First-principles data

Calculations on InAlPSb (space group Pmm2) (+2.4% uniaxial strain along [001], other dimensions held) with PET-OMat-S (machine-learned potential) (remark: without LO-TO splitting) yield a highest optical phonon frequency at Γ of 339 cm-1.

With DFT-PBEsol, we obtain for HfZr2NbO8 (space group #115) a formation enthalpy of -3.3 eV atom⁻¹.

Calculations on ordered W0.5Mo0.5S0.5Te1.5 (space group #156) (+2.4% shear strain between [11-20] and [0001]) with rVV10 (remark: without LO-TO splitting) yield a highest optical phonon frequency at Γ of 360 cm-1.

Calculations on Ga5InAs6 (space group #25) with revPBE+D3 (remark: doubtful: it includes the strain energy of another functional's geometry) yield a formation enthalpy of -0.3 eV atom⁻¹.